Simulation summary

At the PBEsol + Landauer transport level, the fcc Rh(111) / C2/m CuAl(010) junction (listed from the bottom up, matched at 11:1 surface cells, strained by up to 2.4%, each crystal's close-packed rows turned from the last one's by 5°) (remark: the same calculation in r2SCAN missed its lab check on sharp joins of pure metals; an idealized interface; a lower structure may exist) shows a specific resistance of 1.14 fΩ m², a mean electron reflection probability (incident from the lower Rh) of 79.1 %, a mean electron reflection probability (incident from the upper CuAl) of 27.0 % and a Landauer conductance per area of 0.4645 ×10¹⁵ S/m².
According to r2SCAN+rVV10, atomic F adsorbed on InP(100)-(2×2), ending in P dimers with one H each (0.72/nm² coverage) (remark: a bond of the surface opens) has a shortest bond from adsorbate F to surface In of 2.18 Å.
At the PBE0-D3(BJ)//ωB97X-D3(BJ) level, the gas-phase ion-pair formation e⁻ + Zn(NEt2)2 → Zn(NEt2)⁻ + NEt2⁺ (rearranged) + e⁻ (remark: not checked against measurements) shows a thermochemical threshold energy at 0 K of 6.90 eV.
According to optB88-vdW//rev-vdW-DF2, Cu(acac) adsorbed on Al-terminated θ-CuAl2(001) precovered with 10.9 O per nm² (1.83 nm² cell, acac: acetylacetonate) (remark: the same calculation in rev-vdW-DF2 missed its lab check on clean surfaces; the surface itself rearranges; a bond is so stretched that an adsorbate may be little more than its pieces; the layer rearranges into a higher form than its reference, and a lower one may exist; an adsorbed state may be short-lived; the layer has a lower arrangement that the search missed) has a formation energy (against Cu(s), CH4(g), H2O(g) and H2(g)) of 2.62 eV.
At the scalar-relativistic Hartree-Fock level, the sulfur–zinc neutral-atom pair in isolation (energy: CM frame, scattering: classical, potential: repulsive part, state: lowest found) (remark: not checked against measurements) shows a momentum-transfer cross section (at 100 eV) of 3.09 Å², a momentum-transfer cross section (at 300 eV) of 1.82 Å², a momentum-transfer cross section (at 1000 eV) of 0.960 Å² and a momentum-transfer cross section (at 3000 eV) of 0.453 Å².
According to LC-ωPBE-D3(BJ)/SMD//B3LYP-D4, the aqueous oxidation of the Si-Si bond of SiH(OH)-Si on an edge of a ten-atom cage cut from silicon and capped with H, as on a (100) face (a cluster model of silicon) by peracetic acid (3 further explicit waters, etchant at 1 mol/L, multistep oxidation) (remark: this method missed its lab check) has a Gibbs energy of the reactant complex relative to the separated reactants (25 °C) of 12.7 kJ/mol, a Gibbs energy of the first transition state relative to the separated reactants (Si-O forms and 3 H transfers, 25 °C) of 77.9 kJ/mol, a Gibbs energy of the intermediate relative to the separated reactants (adduct, 25 °C) of 39.3 kJ/mol, a Gibbs energy of the second transition state relative to the separated reactants (2 Si-O bonds form, Si-Si breaks and O-O breaks, 25 °C) of 99.5 kJ/mol and a Gibbs energy of the product complex relative to the separated reactants (25 °C) of -482.3 kJ/mol.
At the LAK on r2SCAN geometries level, an O atom (bonded to 2 In and 1 Zn; 3.95 Å from the defect) at an O vacancy holding one H (charge -1; as H on metal; the missing O was bonded to 1 In, 1 Ga and 1 Zn; nearest metals Zn at 1.6 Å, Ga at 2.0 Å, In at 2.5 Å, Ga at 3.2 Å and Zn at 3.7 Å) in InGaZnO₄ in a low-density amorphous state at 4.75 g/cm³ (remark: such values missed their lab check; a learned potential made the glass; metals trap two of the electrons, and in HSE06 such forms are almost never as stable as charge +1) shows a quadrupole coupling C_Q of ¹⁷O of 4.11 MHz.
According to harmonic transition-state theory on RPBE//rev-vdW-DF2, the reaction Ti(C2H5)Cl3* → TiCl3* + C2H5* on Al-terminated γ-TiAl(110) (remark: may include the slab's own magnetism) has a log10 of the backward rate constant in s⁻¹ (300 °C, per site at unit coverages) of 7.6.
According to CCSD(T)//PBE0-D3(BJ), the gas-phase reaction HfCl3(OEt) → HfCl3 + OEt (remark: not checked against measurements) has a bond dissociation enthalpy at 298 K of 529.3 kJ/mol.
According to ωB97X-D3(BJ), the reactant complex of the gas-phase reaction WCl5 + Si(CH3)(OSiH3)3 → W(CH3)Cl4 + SiCl(OSiH3)3 (doublet; second reactant: a molecular model of a methyl; surface modeled: a low-k organosilicate) has a Si-Cl distance (bond that the reaction forms) of 3.41 Å and a Si-Cl Mayer bond order (bond that the reaction forms) of 0.04.
According to r2SCAN+rVV10//rev-vdW-DF2, SiH3F adsorbed on Mo(111) (remark: the same calculation in rev-vdW-DF2 missed its lab check; some starts fell apart, so it may be short-lived) has an adsorption energy (negative if bound) of -1.73 eV and a formation energy (against HF(g), SiH4(g) and H2(g)) of -2.88 eV.
According to r2SCAN+rVV10, the reaction O-Zr(C5H5)(NMe2)2* + O3 → O-Zr(NMe2)2(C5H5O3)* (oxidant's insertion; following O-H* + ZrCp(NMe2)3 → O-Zr(C5H5)(NMe2)2* + HNMe2; the grafted Zr is bonded to two O of the surface) on hydroxylated monoclinic ZrO₂(1̄11) with 4.5×10¹⁴ cm⁻² bridging OH groups (cell cross-section 1.33 nm² parallel to the surface) (remark: not checked against measurements; a higher saddle may lie on the way; an electron probably moves on adsorption; one determinant describes ozone poorly; the surface has already gained unpaired spins) has an activation barrier (from the adsorbed state) of 1.50 eV.
At the r2SCAN+rVV10//rev-vdW-DF2 level, the reaction Al(C2H5)2(dmap)* → Al(C2H5)(dmap)* + C2H5* on Al/Ni-terminated NiAl(110) (dmap: 1-dimethylamino-2-propoxide) (remark: the same calculation in rev-vdW-DF2 missed its lab check) shows an activation barrier from the adsorbed reactant of 0.29 eV and an energy of the transition state relative to the gas-phase reactant of -1.56 eV.
According to a mean-field microkinetic model on rev-vdW-DF2 (worse than guessing on published processes), thermally activated atomic layer deposition of TaSi₂ on the Si termination of TaSi₂(101̄2) by alternating exposure to Ta[N(CH₃)₂]5 and then SiH₃Cl (doses: 10 Pa for 2 s then 100 Pa for 10 s, with 5 s purges) (remark: this model missed its lab check; the model has no sink for the precursor's carbon, so any that stays limits growth; saturation is unsure, as dense layers rebuild the surface; no growth of TaSi2, with solid SiC favoured; that may be false, as this functional puts deposition too far uphill) has a net Si growth per cycle (200 °C) of 0.00 atoms/nm², a net Ta growth per cycle (200 °C) of 0.00 atoms/nm², a net Si growth per cycle (300 °C) of 0.00 atoms/nm² and a net Ta growth per cycle (300 °C) of 0.00 atoms/nm².
According to r2SCAN, interstitial Ta in amorphous W₂N (relaxed from the largest voids, site-averaged) (remark: not checked against measurements; a learned potential made the glass; the glass settled further at some sites) has a solution energy (against bulk Ta) of -0.54 eV.
According to r2SCAN+rVV10, a single Ru adatom on Ru(0001) with Ni in a quarter of its top layer (remark: the added element's arrangement is assumed) has a distance to the nearest Ru atom (at its lowest site) of 2.34 Å, a height above the clean surface's outermost atom (at its lowest site) of 1.63 Å, a Bader charge (at its lowest site) of -0.06 e and a magnitude of its Hirshfeld spin moment (at its lowest site) of 0.00 μB.
At the rev-vdW-DF2 level, cyclic CH₂CH₂CH₂CH₂CH adsorbed on the Rh(111) surface (remark: this method missed its lab check; some starts fell apart, so it may be short-lived) shows a formation energy (against CH4(g) and H2(g)) of 3.32 eV.
According to rev-vdW-DF2, a 3-layer stack of H-MoTe2 in AbA BcB CaC stacking (sites lettered from the bottom, anions in capitals, doped by two symmetric gates, carriers at 300 K, atoms held fixed, steps are vacuum above minus below, each extrapolated to the plane midway between the outermost atoms) (remark: the same calculation in r2SCAN+rVV10 missed its lab check) has an electrostatic potential step with 3×10¹³ electrons per cm² of -46.4 mV.
At the PBEsol level, CaPtSn in Pnma (r2SCAN structure, axes b < a < c) shows a mean Fermi velocity of 5.86 ×10⁵ m/s.
According to PBEsol, the band of the rock of CH3 bonded to C (mixed with the rock of CH3 bonded to N; C-C stretch of CH3 bonded to C; the highest in wavenumber of 3 such; 2 modes per cell) at the reacting site after the step N-H* + Hf(NEtMe)4 → N-Hf(NEtMe)3* + HNEtMe on β-Si₃N₄(0001) with NH₂ and NH coverages of 6.0 and 6.0 nm⁻² (cell covering 1.5 square nanometres) (remark: not checked against measurements; the product may have lower forms) has an infrared intensity (per cell, field normal to the surface) of 1.6 km/mol.
At the r2SCAN ΔSCF level, a vacancy of C in 4H-SiC in P63mc (4H polytype, charge 0, on the C site with 4 Si at 1.89 Å, atom: C with 4 Si at 1.89 to 1.98 Å, 3.0 Å from the defect) (remark: such values missed their lab check) shows a core-level C 1s binding-energy shift (relative to the same site in the perfect crystal) of 0.25 eV, a core-level C 1s binding-energy shift (relative to the mean over C's sites in the perfect crystal) of 0.28 eV, an initial-state part of the C 1s shift (relative to the same site in the perfect crystal) of 0.45 eV and a final-state (screening) part of the C 1s shift (relative to the same site in the perfect crystal) of -0.20 eV.
At the RPBE//rev-vdW-DF2 level, the surface reaction SiCl₂CH₂CHCH₂(a) → CH₂CHCH₂(a) + SiCl₂(a) on Si-terminated MnP-structured RhSi(011) (axes b < a < c) shows an activation barrier from the adsorbed reactant of 0.16 eV.
At the HSE06 on r2SCAN geometries level, an O atom (bonded to 1 In, 1 Ga and 2 Zn; 3.04 Å from the defect) at an O vacancy (charge 0; the missing O was bonded to 1 Ga and 2 Zn; nearest metals Ga at 1.5 Å, Zn at 1.6 Å, Zn at 1.7 Å, Zn at 3.2 Å and Ga at 3.3 Å) in amorphous In-Ga-Zn oxide (In:Ga:Zn = 1:1:2) (remark: such values missed their lab check; a learned potential made the glass) shows a quadrupole coupling C_Q of ¹⁷O of 3.08 MHz.
At the r2SCAN on HSE06 geometries level, In on Al's site in α-Al2O3 in R-3c (charge -1, spin 1/2, about C3 symmetry) (remark: this charge is never the stable one) shows a net spin on all the Al atoms of 0.04 electrons, a net spin on all the In atoms of 0.40 electrons and a net spin on all the O atoms of 0.56 electrons.